Computed values

According to r2SCAN, an excess Na atom in non-crystalline Si4O5N2 (charge q = +1, average of all cells) (remark: a learned potential made the glass) has a Bader net charge qB of Na at the top of the migration barrier of 0.92 e, a total magnetization at the diffusion saddle point of 0 μ_B, a nearest-neighbor distance of Na at the transition state of migration of 2.38 angstrom and an E_strain of the glass (transition state of migration) of 0.41 eV.
At the DD-PBE0 level, the nitrogen-on-oxygen substitutional defect in amorphous indium-gallium-zinc oxide (In:Ga:Zn molar ratio of 2:1:1) (O position with an original first shell of Ga at 1.84 Å, Zn at 1.86 Å and In at 2.14 Å, EC − EF = 0, w.r.t. ½N2 and ½O2) (remark: a learned potential made the glass; not checked against measurements, and a related check on crystals missed; one site in one model; includes a lasting rearrangement of the glass) shows a formation energy of the defect in the +1 charge state of 5.07 eV.